compound	case	method	remark	length of the new H-N bond in the product [Å]
bare cubic TaN(100), distorted	reaction Hf(OiPr)4 → C12H27HfO4* + H* (by C-H scission, with the H going to the surface's N; Hf(OiPr)4 = tetraisopropoxohafnium), 1.54 nm² cell	r2SCAN+rVV10	a structure isn't fully relaxed; the ideal slab's distortion is peculiar to this cell	1.03